Simulation summary

HSE predicts that O6PtSrTe in P312 has a calculated band gap of 4.07 eV.